DFT results

Crystal  Symmetry  Case  Theory  Remark  Result
monoclinic Zr2TiSSe5  #8  2D sheet, 1 monolayer  PBE+D3(BJ)  -  VBM depth below vacuum 5.37 eV
orthorhombic FeCoNi2(110) slab  #25  film thickness 6.1 Å  r2SCAN meta-GGA  -  calculated band gap Eg 0.00 eV
trigonal MoSeTe  #164  2D sheet, N = 4 layers  DFT-LDA  -  directionally averaged hole effective mass (harmonic mean) 0.829 m₀
rhombohedral GeSb2Se4(11-20) slab  #166  film thickness 5.7 Å  DFT (PBEsol)  doubtful: the cell's symmetry or starting geometry may have kept it from a lower structure  DOS within ~0.2 eV of EF 0.443 states/eV per atom
rhombohedral ordered Sr0.5Ca0.5Br2  #166  -  DFT (PBE)  -  calculated band gap Eg 4.01 eV
monoclinic ordered Ga0.5Al0.5As  #8  point defect V_As^0 (site 6 of 6), 36 atoms per supercell  MS2  -  calculated maximum bandgap in the neighbourhood of the Fermi energy 0.640 eV; calculated energy of the lowest unoccupied state relative to the highest occupied state 0.000 eV
GeSe  -  point defect P_Se in a sheet, 1/18 substitution  DFT (PBE)  -  work function 4.69 eV
cubic Mg2AlTaO6  #225  -  DFT (PBE)  -  relative permittivity εr (electronic contribution, averaged over directions) 4.455
fluorite CaF2  -  point defect F_i^0, 24-atom simulation cell, Ca-rich chemical potentials  r2SCAN+D4  doubtful: it includes the strain energy of another functional's geometry  formation enthalpy 7.54 eV
orthorhombic Mg3PAs  #25  -  PBE+D3  -  calculated maximum bandgap in the neighbourhood of the Fermi energy 1.300 eV; calculated energy of the lowest unoccupied state relative to the highest occupied state 1.300 eV
tetragonal BaCuZnAs2  #119  point defect Cs_Ba, 1/5 substitution  DFT (PBE)  -  lattice parameter a 4.160 Å; cell parameter along the c axis 13.08 Å; average bond length at the dopant site (20 nearest neighbors) 3.764 Å; volume change per atom 2.094 %
GdInN2  R-3m  neutral Gd-on-In antisite, 28-atom cell, from the pure elements  DFT (PBE)  -  formation enthalpy -3.40 eV
tetragonal InTe  I4/mcm  (100) surface, 12.9 Å film  r2SCAN meta-GGA  doubtful: it includes the strain energy of another functional's geometry  E_surf 0.16 J/m^2
trigonal CoSi2(11-20) slab  #164  film thickness 4.2 Å  DFT-LDA  -  DOS within ~0.2 eV of EF 1.019 states/eV per atom
B2 AlRh  -  point defect Mn_Al, 1/16 substitution  DFT (PBE)  -  lattice parameter a 3.005 Å; average bond length at the dopant site (8 nearest neighbors) 2.634 Å; volume change per atom 0.304 %
PbBi2Sb2Te7  P3m1  Ge substituting for Sb (site 2 of 2), 1 in 6  PBE+D3  -  calculated energy of the lowest unoccupied state relative to the highest occupied state 0.000 eV